{"compound": "monoclinic La2 O4 Zn1", "space_group": "C2/m", "method": "vdW-DF-cx", "remark": "doubtful: it includes the strain energy of another functional's geometry", "heat of formation [eV per atom]": -3.0}
{"compound": "CaY2Pd", "space_group": "P4/mmm", "method": "N12", "density of electronic states g(E) within roughly 0.4 eV on either side of the Fermi level [states/eV per atom]": 1.146}
{"compound": "tetragonal Al1 Fe2", "space_group": "I4_1/amd", "system": "(110) facet, 6.3-Å-thick slab", "method": "HISS", "density of electronic states g(E) within roughly 0.2 eV on either side of the Fermi level [states/eV per atom]": 0.235, "spin polarization near the Fermi level [%]": 15.10, "max. atomic spin moment ms [μB]": 3.220}
{"compound": "orthorhombic dinickel silicide", "space_group": "Pmmn", "system": "(010) facet, 5.6-Å-thick slab", "method": "r²SCAN", "surface energy [J/m²]": 2.1}